Computed values

formula  space group  case  theory  result
ordered In0.5Ga0.5P  #156  -1.5% [1-100] uniaxial strain  PET-OMAD-S (machine-learned potential)  energy difference ΔE with respect to the unstrained lattice 1.474 meV/atom; uniaxial stress σ (positive in tension) -1.378 GPa
Rh2SnY  #139  +4.5% [110]/[001] shear strain  PET-OMAD-S (machine-learned potential)  energy difference ΔE with respect to the unstrained lattice 7.656 meV/atom; shearing stress 3.082 GPa
Ca6S5Se  C2/m  -1% uniaxial strain along [100]  vdW-DF3-opt2  energy difference ΔE with respect to the unstrained lattice 0.674 meV/atom; uniaxial stress σ (positive in tension) -0.922 GPa
AlInPSb  #25  biaxially strained by -1% in the (001) plane  PBEsol+D3(BJ)  energy difference ΔE with respect to the unstrained lattice 1.464 meV/atom; average in-plane stress (tensile positive) -0.888 GPa